DFT results

Zn2SSe (R3m) by DFT (PBEsol) => volume 21 Å³ per atom